* hydroxylated anatase TiO₂(001) slab with 4.7 terminally bound OH per nm² of surface, surface Ti atom (bonded to 6 O; 1.6 Å below the adsorbate-free surface's top heavy atom) beside reacted MeSO3H (split into CH3O3S (on Ti) and H (on O)), coverage = 0.78/nm2: PBEsol ΔSCF on r2SCAN+rVV10 geometries (remark: its lab check passed, but had no case like this; the real surface's full reconstruction is left out; its calibration, in a metal, may not carry over; other products may be lower; less sure for a transition metal in a compound) Ti 2p3/2 core-level binding energy (CLBE, from the surface's pre-adsorption vacuum level, aligned to one measured peak) 462.88 eV
* bare, unpassivated (100) TiN, surface Ti atom (bonded to 5 N, and to N of the adsorbate; level with the adsorbate-free surface's top heavy atom) beside the adsorbed product of the step SiH3(NSi2H6) → SiH3* + NSi2H6*, coverage = 0.86/nm2: PBEsol ΔSCF on r2SCAN+rVV10 geometries (remark: its lab check passed, but had no case like this; the program warned about the relaxation's electronic state; its calibration, in a metal, may not carry over; the product may have lower forms) binding energy of the Ti 2p3/2 photoemission line (zero at the Fermi level, calibrated using one measured line) 454.88 eV
* bare TiSi₂ (001) substrate (C54 phase), surface Ti atom (bonded to 8 Si, and to Cl and Sn of the adsorbate; level with the adsorbate-free surface's top heavy atom; one of 2 alike) beside reacted SnCl4 (split into Cl2Sn (on Si and Ti) and 2 × Cl (on Ti)), coverage = 0.64/nm2: PBEsol ΔSCF on r2SCAN+rVV10 geometries (remark: its lab check passed, but had no case like this; the thin slab distorts; the surface is metastable, as it has a lower form; its calibration, in a metal, may not carry over; other products may be lower) binding energy of the Ti 2p3/2 photoemission line (zero at the Fermi level, calibrated using one measured line) 454.10 eV